Calculations on cyclo[C(CH2CH3)CH2CH2CH2CH2] adsorbed on Ru/Si-terminated CsCl-type RuSi(110) with rev-vdW-DF2 (remark: this method missed its lab check) yield a formation energy referenced to gas-phase CH$_{4}$ and H$_{2}$ of 4.83 eV.
Calculations on H interstitial near the nitrided SiO$_{2}$/4H-SiC interface on the polar (0001) and (000-1) faces (1.1 Å into the amorphous SiO2 from interface 1, the Si face, (0001), of 4H-SiC against nitrided SiO2, bonded to 1 C at charge +2, bonded to 1 Si at charge -1, Fermi level at the VBM of 4H-SiC, against H2 molecules) with HISS (remark: one site in one model; includes a wider rearrangement of the stack; not checked against measurements) yield a formation energy (q = +2) of -2.85 eV.
With rev-vdW-DF2, we obtain for CCN adsorbed on Si-terminated tetragonal WSi2(112) (remark: this method missed its lab check) an energy of formation from CH$_{4}$(g), NH$_{3}$(g) and H$_{2}$(g) of 3.53 eV.
Calculations on a substitutional nitrogen impurity (N_O) in amorphous In-Ga-Zn-O of composition In:Ga:Zn = 1:2:1 (at an O site originally bonded to Ga at 1.84 Å, Ga at 1.87 Å, Zn at 2.33 Å, Fermi level at the conduction band minimum, against ½N2 and ½O2) with HSE06 hybrid DFT (remark: a learned potential made the glass; not checked against measurements, and a related check on crystals missed; a single hole may be bound too weakly; one site in one model) yield a defect formation energy, q = 0 of 4.43 eV.
Calculations on interstitial F in amorphous In-Ga-Zn oxide (In:Ga:Zn = 1:1:4) (at a site where it rests at charge -1 as a fluoride ion, with F bonded to Zn at 1.93 Å, Zn at 2.15 Å, Fermi level at the conduction band minimum, against ½F2) with HSE06 (relaxed in HSE06) (remark: a learned potential made the glass; not checked against measurements; one site in one model) yield a defect formation energy, q = -1 of -3.09 eV.
With rev-vdW-DF2, we obtain for Ti(CH3CH(CH3)O)(CH3C(CH3)O) adsorbed on Si/Ti-terminated C54-TiSi2(131) (axes a < b < c) (remark: this method missed its lab check) a formation energy ΔE$_{f}$ with respect to solid titanium and gaseous CH$_{4}$, H$_{2}$O and H$_{2}$ of -0.35 eV.
With optB88-vdW//rev-vdW-DF2, we obtain for BHCl adsorbed on the Rh(211) surface (remark: the same calculation in rev-vdW-DF2 missed its lab check; some starts fell apart, so it may be short-lived) an energy of formation from BH$_{3}$(g), HCl(g) and H$_{2}$(g) of -3.07 eV.
Calculations on IrH(PF$_{3}$)$_{3}$ adsorbate on IrSi(011) with Si termination, indexed with axes b < a < c with r²SCAN+rVV10//rev-vdW-DF2 (remark: the same calculation in rev-vdW-DF2 missed its lab check) yield a formation energy ΔE$_{f}$ with respect to solid iridium and gaseous HF, PH$_{3}$ and H$_{2}$ of -8.96 eV.
Calculations on oxygen vacancy in amorphous indium–gallium oxide (In:Ga atomic ratio 2:1) (mean over sites, Fermi level at the conduction band minimum, against ½O2) with DD-PBE0 (remark: a learned potential made the glass; not checked against measurements; some of its traps are shallow in r2SCAN, and may ionise in a larger cell) yield a defect formation energy, q = 0 of 3.54 eV.
With r²SCAN+rVV10//rev-vdW-DF2, we obtain for MoCl$_{2}$ on Cl-precovered Mo(110) (7.1 Cl/nm²) (1.12 nm² cell) (remark: the same calculation in rev-vdW-DF2 missed its lab check on clean surfaces; the layer rearranges into a higher form than its reference, and a lower one may exist) a reaction energy of formation from solid molybdenum, gaseous HCl and gaseous H$_{2}$ of -1.27 eV and a ΔΔE_ads vs. clean surface (positive = weaker binding) of 1.82 eV.
With r²SCAN+rVV10//rev-vdW-DF2, we obtain for atomic Mo adsorbed on Mo/N-terminated β-Mo2N(001) (remark: the same calculation in rev-vdW-DF2 missed its lab check) a ΔE$_{form}$ vs. Mo(s) of 2.27 eV.
With RPBE//rev-vdW-DF2, we obtain for CHCHCH$_{2}$O adsorbed on the Co(0001) surface (remark: the same calculation in rev-vdW-DF2 missed its lab check) an energy of formation from CH$_{4}$(g), H$_{2}$O(g) and H$_{2}$(g) of 4.68 eV.